Gd$_3$SbO$_3$ [C2/m, monoclinic], at a pressure of 5 GPa by DFT (PBEsol) (remark: not the ground state) → maximum distance from Gd to its first-shell neighbors 2.411 Å, volume strain ε$_V$ -4.674 %